Computed values

Zr5NbRu4 (P4/mmm) was studied in r2SCAN, where its EFG tensor eigenvalue V_zz for Nb equals 5.19 ×10²¹ V/m², its (V_xx − V_yy)/V_zz at the Nb site equals 0.00, its magnitude of e²qQ/h at the Nb site equals 40.2 MHz and its highest-frequency Nb NQR line equals 6.69 MHz.
rhombohedral MgGeP (R3̄m) was studied in r2SCAN, where its EFG tensor eigenvalue V_zz for Mg equals 2.83 ×10²¹ V/m², its (V_xx − V_yy)/V_zz at the Mg site equals 0.00, its magnitude of e²qQ/h at the Mg site equals 13.6 MHz, its highest-frequency Mg NQR line equals 4.09 MHz, its EFG tensor eigenvalue V_zz for Ge equals -0.11 ×10²¹ V/m² and its (V_xx − V_yy)/V_zz at the Ge site equals 0.00.